First-principles data

With DFT (r2SCAN), we obtain for Y3PdGe3 (C2/m, no. 12) a worst-axis ρ0λ of 36.6 ×10⁻¹⁶ Ω m². Calculations on Sr6PdAg2 (P21/c, no. 14) with DFT (r2SCAN) yield a worst-axis ρ0λ of 48.3 ×10⁻¹⁶ Ω m². Calculations on Mg4MoRh5 (P4/mmm, no. 123) with DFT (r2SCAN) yield a worst-axis ρ0λ of 20.3 ×10⁻¹⁶ Ω m². With DFT (r2SCAN), we obtain for Hf2Ta4C3As3 (C2/c) a worst-axis ρ0λ of 33.3 ×10⁻¹⁶ Ω m².